| Formula | System | Theory | Remark | Result |
|---|---|---|---|---|
| a-InGaO (In:Ga = 1:5) | O atom (bonded to 3 Ga; 3.45 Å from the defect) at interstitial H (charge -1; as a hydroxyl; nearest metals Ga at 2.5 Å, Ga at 2.5 Å, Ga at 2.7 Å, Ga at 3.0 Å and Ga at 3.1 Å) | r²SCAN | such values missed their lab check; a learned potential made the glass; metals trap two of the electrons, and in HSE06 such forms are almost never as stable as charge +1; includes a lasting rearrangement of the glass | oxygen-17 quadrupolar coupling C_Q 4.20 MHz; asymmetry parameter of the nuclear quadrupole interaction 0.35 |
| amorphous In-Ga-Zn oxide (In:Ga:Zn = 2:1:2) | Zn atom (bonded to 4 O; to 5 O without the defect; 3.23 Å from the defect) at an O vacancy holding one H (charge +1; as H on metal; the missing O was bonded to 1 In and 2 Ga; nearest metals Ga at 2.1 Å, Ga at 2.4 Å, In at 2.7 Å, Zn at 3.2 Å and Zn at 3.2 Å) | LAK on r2SCAN geometries | such values missed their lab check; a learned potential made the glass | nuclear quadrupole coupling constant C_Q of ⁶⁷Zn -18.2 MHz |